Calculated properties

Crystal, Space group, Case, Theory, Workfunction [eV]
RbFe₂As₂ (101) surface, "I4/mmm, tetragonal", 3.6 Å slab, DFT-PBEsol, 4.23
In2Te3, R-3m, "sheet, 1 layer", r2SCAN+rVV10, 5.59